Simulation summary

the F_O defect in amorphous InGaZnO$_{4}$ (charge -1, as a fluoride ion, with two electrons trapped near it, with F bonded to Zn at 2.04 Å, In at 2.26 Å, In at 2.64 Å) was studied in r²SCAN (remark: a learned potential made the glass; in a larger cell the conduction band may take its electrons), where its highest harmonic frequency from a partial Hessian of the defect atoms only equals 356 cm-1 and its net charge on that F (Bader partitioning) equals -0.81 e.